Simulation summary

According to HSE06 ΔSCF on r2SCAN geometries, an In atom (with a share of the trapped electrons; neighbours O at 2.16, 2.17, 2.18 and 2.26 Å; nearest metal In at 2.92 Å; 2.58 Å from the defect) at interstitial H (charge -1; as a hydroxyl; nearest metals In at 2.6 Å, In at 2.7 Å, In at 2.7 Å, In at 2.7 Å and In at 2.9 Å) in In2O3 (amorphous) (remark: not checked against measurements; a learned potential made the glass; it may ionize in a larger cell; metals trap two of the electrons, and in HSE06 such forms are almost never as stable as charge +1; without the cell's charged background, about 0.2 eV higher per unit of positive charge) has a XPS chemical shift ΔE_b of the In 3d level relative to its mean in the defect-free film of -0.42 eV.

At the r2SCAN ΔSCF level, an In atom (with a share of the trapped electrons; neighbours O at 2.17, 2.21, 2.25 and 2.44 Å; nearest metal Ga at 3.18 Å; 4.09 Å from the defect) at interstitial H (charge -1; as a hydroxyl; nearest metals Ga at 2.2 Å, Zn at 2.3 Å, In at 2.4 Å, In at 3.0 Å and In at 3.0 Å) in a-InGaZnO (In:Ga:Zn = 2:1:1) (remark: not checked against measurements; a learned potential made the glass; it may ionize in a larger cell; metals trap two of the electrons, and in HSE06 such forms are almost never as stable as charge +1; without the cell's charged background, about 0.2 eV higher per unit of positive charge) shows a XPS chemical shift ΔE_b of the In 3d level relative to its mean in the defect-free film of -0.95 eV.

According to HSE06 ΔSCF on r2SCAN geometries, an In atom (with a share of the trapped electrons; neighbours O at 2.05, 2.12 and 2.18 Å; nearest metal In at 2.81 Å; 3.8 Å from the defect) at interstitial H (charge -1; as a hydroxyl; nearest metals In at 2.6 Å, In at 2.6 Å, In at 2.7 Å, Ga at 3.1 Å and In at 3.1 Å) in a-InGaZnO (In:Ga:Zn = 4:1:1) (remark: not checked against measurements; a learned potential made the glass; metals trap two of the electrons, and in HSE06 such forms are almost never as stable as charge +1; includes a lasting rearrangement of the glass; without the cell's charged background, about 0.2 eV higher per unit of positive charge) has a XPS chemical shift ΔE_b of the In 3d level relative to its mean in the defect-free film of 0.06 eV.

According to r2SCAN ΔSCF, an In atom (with a share of the trapped electrons; neighbours O at 2.13, 2.27, 2.31, 2.46 and 2.53 Å; nearest metal Ga at 2.64 Å; 1.68 Å from the defect) at an O vacancy (charge 0; the missing O was bonded to 2 In and 1 Ga; nearest metals Ga at 1.6 Å, In at 1.7 Å, In at 2.7 Å, In at 2.9 Å and Ga at 3.4 Å) in non-crystalline In-Ga oxide of metal composition In:Ga = 1:2 (remark: not checked against measurements; a learned potential made the glass) has a XPS chemical shift ΔE_b of the In 3d level relative to its mean in the defect-free film of -0.02 eV.

At the LAK ΔSCF on r2SCAN geometries level, an In atom (neighbours O at 2.10, 2.14, 2.16, 2.16, 2.18 and 2.24 Å; nearest metal Ga at 3.07 Å) in non-crystalline In-Ga oxide of metal composition In:Ga = 2:1 (defect-free quenched configuration #3) (remark: not checked against measurements; a learned potential made the glass) shows a XPS chemical shift ΔE_b of the In 3d level relative to its mean in the defect-free film of -0.36 eV.

At the HSE06 ΔSCF level, an In atom (bonded to 5 O at 2.09 to 2.36 Å and 1 H at 2.12 Å; bonded to the added H; 0.4 Å into the amorphous InGaZnO4 from the interface) at an O vacancy with added H (charge +1; 1.0 Å into the amorphous InGaZnO4 from the interface) in a stack of a-SiO2/a-InGaZnO4 stack (model 2) (remark: atoms' shifts narrowly missed their lab check; one small model of the interface; includes a wider rearrangement of the stack) shows an In 3d binding energy shift relative to the average inside the defect-free amorphous InGaZnO4 of 1.02 eV.

According to HSE06 ΔSCF on r2SCAN geometries, an In atom (with a share of the trapped electrons; neighbours O at 2.21, 2.24, 2.31 and 2.33 Å; nearest metal In at 3.16 Å; 3.2 Å from the defect) at interstitial H (charge -1; as a hydroxyl; nearest metals Zn at 2.2 Å, Zn at 2.4 Å, Zn at 2.5 Å, Zn at 2.5 Å and Zn at 2.6 Å) in non-crystalline In-Zn oxide of metal composition In:Zn = 1:2 (remark: not checked against measurements; a learned potential made the glass; it may ionize in a larger cell; metals trap two of the electrons, and in HSE06 such forms are almost never as stable as charge +1; includes a lasting rearrangement of the glass; without the cell's charged background, about 0.2 eV higher per unit of positive charge) has a XPS chemical shift ΔE_b of the In 3d level relative to its mean in the defect-free film of -0.69 eV.

At the HSE06 ΔSCF on r2SCAN geometries level, a defect pair of a substitutional Si impurity at the Hf site and a substitutional In impurity at the Hf site in baddeleyite-type HfO2 (charge -1, atom: In with 7 O at 2.08 to 2.39 Å, part of the defect) (remark: such values missed their lab check, which had only other elements) shows an In 3d core-level binding energy shift relative to substitutional In on the Hf site in charge state -1 of 0.40 eV.

According to HSE06 ΔSCF on r2SCAN geometries, an In atom (with a share of the trapped electrons; neighbours O at 2.15, 2.21, 2.27, 2.36 and 2.36 Å; nearest metal In at 2.74 Å; 2.72 Å from the defect) at interstitial H (charge -1; as a hydroxyl; nearest metals Ga at 2.4 Å, In at 2.6 Å, In at 2.7 Å, In at 2.7 Å and In at 3.2 Å) in a-InGaZnO (In:Ga:Zn = 10:1:1) (remark: not checked against measurements; a learned potential made the glass; metals trap two of the electrons, and in HSE06 such forms are almost never as stable as charge +1; includes a lasting rearrangement of the glass; without the cell's charged background, about 0.2 eV higher per unit of positive charge) has a XPS chemical shift ΔE_b of the In 3d level relative to its mean in the defect-free film of -0.03 eV.

According to LAK ΔSCF on r2SCAN geometries, an In atom (with a share of the trapped electrons; neighbours O at 2.13, 2.26, 2.32, 2.33 and 2.60 Å; nearest metal In at 2.93 Å; 2.01 Å from the defect) at an O vacancy with one H 4.2 Å away (charge -1; as H on metal; the missing O was bonded to 2 In, 1 Ga and 1 Zn; the metals nearest to the vacant site are In at 1.6 Å, In at 2.0 Å, Zn at 2.2 Å, Ga at 3.3 Å and Ga at 3.4 Å) in InGaZnO4 (amorphous) (remark: not checked against measurements; a learned potential made the glass; metals trap two of the electrons, and in HSE06 such forms are almost never as stable as charge +1; without the cell's charged background, about 0.2 eV higher per unit of positive charge) has a XPS chemical shift ΔE_b of the In 3d level relative to its mean in the defect-free film of -0.57 eV.

According to HSE06 ΔSCF on r2SCAN geometries, an In atom (neighbours O at 2.07, 2.17, 2.27, 2.32 and 2.46 Å; H at 1.75 Å; nearest metal Ga at 2.98 Å; 1.75 Å from the defect) at interstitial H (charge -1; as H on metal; nearest metals In at 1.7 Å, Ga at 2.6 Å, In at 2.7 Å, Ga at 2.8 Å and Zn at 2.8 Å) in a-InGaZnO (In:Ga:Zn = 1:4:1) (remark: not checked against measurements; a learned potential made the glass; usually not the lowest form at this charge; without the cell's charged background, about 0.2 eV higher per unit of positive charge) has a XPS chemical shift ΔE_b of the In 3d level relative to its mean in the defect-free film of -0.49 eV.

At the LAK ΔSCF on r2SCAN geometries level, an In atom (neighbours O at 2.02, 2.08, 2.23 and 2.24 Å; H at 1.79 Å; nearest metal Ga at 2.89 Å; 1.79 Å from the defect) at an O vacancy holding two H (charge +2; as one H on metal and a hydroxyl; the missing O was bonded to 3 In and 1 Ga; nearest metals In at 2.0 Å, In at 2.2 Å, Ga at 2.4 Å, In at 2.8 Å and In at 3.8 Å) in non-crystalline In-Ga oxide of metal composition In:Ga = 1:1 (remark: not checked against measurements; a learned potential made the glass; without the cell's charged background, about 0.2 eV higher per unit of positive charge) shows a XPS chemical shift ΔE_b of the In 3d level relative to its mean in the defect-free film of 0.26 eV.

According to HSE06 ΔSCF on r2SCAN geometries, an In atom (neighbours O at 2.06, 2.08, 2.10, 2.16 and 2.32 Å; nearest metal In at 3.22 Å) in non-crystalline In-Ga oxide of metal composition In:Ga = 3:1 (defect-free quenched configuration #6) (remark: not checked against measurements; a learned potential made the glass) has a XPS chemical shift ΔE_b of the In 3d level relative to its mean in the defect-free film of -0.22 eV.

At the HSE06 ΔSCF on r2SCAN geometries level, an In atom (with a share of the trapped electrons; neighbours O at 2.17, 2.18, 2.50 and 2.53 Å; nearest metal Zn at 2.66 Å; 1.79 Å from the defect) at an O vacancy holding one H (charge -1; as H on metal; the missing O was bonded to 1 In and 3 Zn; nearest metals Zn at 1.7 Å, In at 1.8 Å, Zn at 2.2 Å, Zn at 2.5 Å and Zn at 3.5 Å) in a-InGaZnO (In:Ga:Zn = 1:1:2) (remark: not checked against measurements; a learned potential made the glass; it may ionize in a larger cell; metals trap two of the electrons, and in HSE06 such forms are almost never as stable as charge +1; without the cell's charged background, about 0.2 eV higher per unit of positive charge) shows a XPS chemical shift ΔE_b of the In 3d level relative to its mean in the defect-free film of -0.92 eV.

According to r2SCAN ΔSCF, an In atom (with a share of the trapped electrons; neighbours O at 2.08, 2.19, 2.25 and 2.64 Å; nearest metal Ga at 2.58 Å; 3.75 Å from the defect) at interstitial H (charge -1; as a hydroxyl; nearest metals Zn at 2.4 Å, Ga at 2.5 Å, Ga at 2.5 Å, Ga at 2.6 Å and Zn at 3.3 Å) in a-InGaZnO (In:Ga:Zn = 2:1:3) (remark: not checked against measurements; a learned potential made the glass; metals trap two of the electrons, and in HSE06 such forms are almost never as stable as charge +1; includes a lasting rearrangement of the glass; without the cell's charged background, about 0.2 eV higher per unit of positive charge) has a XPS chemical shift ΔE_b of the In 3d level relative to its mean in the defect-free film of -0.28 eV.

According to r2SCAN ΔSCF, an In atom (with a share of the trapped electrons; neighbours O at 2.07, 2.15, 2.26, 2.33 and 2.37 Å; nearest metal In at 2.89 Å; 4.11 Å from the defect) at interstitial H (charge -1; as a hydroxyl; nearest metals In at 2.5 Å, In at 2.5 Å, In at 2.6 Å, In at 2.9 Å and In at 2.9 Å) in amorphous In-Zn oxide (In:Zn = 5:1) (remark: not checked against measurements; a learned potential made the glass; the structure isn't a minimum in HSE06; it may ionize in a larger cell; metals trap two of the electrons, and in HSE06 such forms are almost never as stable as charge +1; includes a lasting rearrangement of the glass; without the cell's charged background, about 0.2 eV higher per unit of positive charge) has a XPS chemical shift ΔE_b of the In 3d level relative to its mean in the defect-free film of -0.43 eV.